We ran r2SCAN+U on CrF4 (Cc) and found that its largest atomic moment is 1.59 μB, its magnetisation is 0.00 T and its lead of parallel spins over the best other order is -1 meV per magnetic atom.